Simulation summary

Q: What does r²SCAN+rVV10 give for a C atom (bonded to 3 H and N; one of 4 alike) of intact adsorbed Hf(NEtMe)4 on amorphous SiO2 with a surface OH density of 4.1 nm⁻² (adsorbed at a surface density of 0.69 × 10¹⁴ per cm²) (remark: one small patch, and a learned potential made the glass; the surface is metastable, as it has a lower form; at best metastable, as a reacted form is lower)?
A: The min. C-H bond distance is 1.09 Å, the maximum C–H bond length is 1.10 Å, the d(C–N) is 1.45 Å and the height above the topmost non-hydrogen atom of the adsorbate-free surface is 4.1 Å.

Q: What does r²SCAN+rVV10 give for a C atom (bonded to 2 H and 2 C; one of 2 alike) of intact adsorbed butanal on hydroxylated monoclinic HfO2(-111), with 2.3 terminal OH and 2.3 bridging OH per nm² (coverage 0.76 per nm²) (remark: a bond of the surface opens)?
A: The min. C-H bond distance is 1.09 Å, the maximum C–H bond length is 1.10 Å, the C-C bond distance is 1.52 Å and the height above the topmost non-hydrogen atom of the adsorbate-free surface is 2.5 Å.

Task: estimate the r²SCAN+rVV10 result for a C atom (bonded to 3 H and N; one of 8 alike) of intact adsorbed Hf(NMe2)4 on 0.25 ML O(fcc)/Ir(111)-(2×2) (adsorbed at a surface density of 0.98 × 10¹⁴ per cm²).
Answer: min. C-H bond distance 1.09 Å, maximum C–H bond length 1.10 Å, d(C–N) 1.48 Å and height above the topmost non-hydrogen atom of the adsorbate-free surface 1.7 Å

Task: estimate the r²SCAN+rVV10 result for a C atom (in C10H31N5Ta; bonded to 3 H and N; one of 10 alike) of reacted Ta(NMe2)5 (turned into C10H31N5Ta (with H from the slab, on O)) on amorphous Al2O3 with 7.2 OH per nm² (coverage 0.45 per nm²) (remark: one small patch, and a learned potential made the glass; the surface is metastable, as it has a lower form; other products may be lower).
Answer: min. C-H bond distance 1.09 Å, maximum C–H bond length 1.10 Å, d(C–N) 1.45 Å and height above the topmost non-hydrogen atom of the adsorbate-free surface 2.4 Å

Task: estimate the r²SCAN+rVV10 result for a C atom (in C2H4; bonded to 2 H and C, and to 2 Ru of the surface; one of 2 alike) of the adsorbed product of the step Et* → CH2=CH2* + H* (earlier: Et is adsorbed alone) on bare Ru(0001) (coverage 0.99 per nm²) (remark: the product may have lower forms).
Answer: min. C-H bond distance 1.09 Å, maximum C–H bond length 1.14 Å, C-C bond distance 1.45 Å, shortest C–Ru bond length to the surface 2.18 Å, distance from C to the farthest surface Ru atom bonded to it 2.33 Å and height above the topmost non-hydrogen atom of the adsorbate-free surface 1.9 Å

Q: What does r²SCAN+rVV10 give for a C atom (bonded to 2 H and 2 C; C-C 1.52 Å) of intact adsorbed BuSH on O-covered Mo(110) (0.50 ML, threefold sites, 2×1) (adsorbed at a surface density of 0.89 × 10¹⁴ per cm²) (remark: at best metastable, as a reacted form is lower)?
A: The min. C-H bond distance is 1.09 Å, the maximum C–H bond length is 1.10 Å and the height above the topmost non-hydrogen atom of the adsorbate-free surface is 2.8 Å.

Q: What does r²SCAN+rVV10 give for a C atom (bonded to 3 H and C) of intact adsorbed BuNH2 on pristine TiN (100) facet (adsorbed at a surface density of 0.86 × 10¹⁴ per cm²)?
A: The min. C-H bond distance is 1.09 Å, the maximum C–H bond length is 1.10 Å, the C-C bond distance is 1.52 Å and the height above the topmost non-hydrogen atom of the adsorbate-free surface is 3.3 Å.

Q: What does r²SCAN+rVV10 give for a C atom (in C11H24N3Zr; bonded to 3 H and N; one of 6 alike) of reacted ZrCp(NMe2)3 (turned into C11H24N3Zr (with H from the slab, on Ga and O)) on amorphous InGaZnO4 with a surface OH density of 6.9 nm⁻² (adsorbed at a surface density of 0.86 × 10¹⁴ per cm²) (remark: one small patch, and a learned potential made the glass; the surface is metastable, as it has a lower form; other products may be lower)?
A: The min. C-H bond distance is 1.09 Å, the maximum C–H bond length is 1.10 Å, the d(C–N) is 1.48 Å and the height above the topmost non-hydrogen atom of the adsorbate-free surface is 1.8 Å.

Q: What does r²SCAN+rVV10 give for a C atom (in C8H22MoN4; bonded to 3 H and N; one of 5 alike) of reacted Mo(NMe2)4 (split into C8H22MoN4 (on W) and 2 × H (on W)) on clean W(110) (adsorbed at a surface density of 0.88 × 10¹⁴ per cm²) (remark: other products may be lower)?
A: The min. C-H bond distance is 1.09 Å, the maximum C–H bond length is 1.10 Å, the d(C–N) is 1.48 Å and the height above the topmost non-hydrogen atom of the adsorbate-free surface is 3.1 Å.

Task: estimate the r²SCAN+rVV10 result for a C atom (bonded to 3 H and C) of intact adsorbed EtOH on clean Cu(111) (adsorbed at a surface density of 1.14 × 10¹⁴ per cm²).
Answer: min. C-H bond distance 1.09 Å, maximum C–H bond length 1.10 Å, C-C bond distance 1.51 Å and height above the topmost non-hydrogen atom of the adsorbate-free surface 3.4 Å

Q: What does r²SCAN+rVV10 give for a C atom (in CH3; bonded to 3 H, and to 2 Ru of the surface) of reacted SiHMe3 (split into C2H6Si (on Ru), H (on Ru) and CH3 (on Ru)) on pristine RuAl (110) facet (adsorbed at a surface density of 1.00 × 10¹⁴ per cm²) (remark: other products may be lower)?
A: The min. C-H bond distance is 1.09 Å, the maximum C–H bond length is 1.18 Å, the shortest C–Ru bond length to the surface is 2.20 Å, the distance from C to the farthest surface Ru atom bonded to it is 2.35 Å and the height above the topmost non-hydrogen atom of the adsorbate-free surface is 2.0 Å.

Q: What does r²SCAN+rVV10 give for a C atom (in C2H5Zn; bonded to 3 H and C) of the adsorbed product of the step ZnEt2 → ZnEt* + Et* on clean Rh(111) (adsorbed at a surface density of 1.01 × 10¹⁴ per cm²) (remark: the product may have lower forms)?
A: The min. C-H bond distance is 1.09 Å, the maximum C–H bond length is 1.10 Å, the C-C bond distance is 1.53 Å and the height above the topmost non-hydrogen atom of the adsorbate-free surface is 4.0 Å.